Simulation summary

formula; space group; system; theory; result
InCu4Sn; F-43m; -; HSEsol; computed band gap E_g 0.0 eV
Li5HF4; R-3m; +2% biaxial strain in the (0001) plane; DFT (PBEsol); "lowest q = 0 optical phonon frequency ν_opt (minus sign if imaginary) 106.5 cm⁻¹; orientationally averaged electronic relative permittivity ε_r,∞ 2.369; long-wavelength refractive index n_∞ averaged over polarisation directions 1.539; birefringence n_∥ − n_⊥ relative to the optic axis -0.053"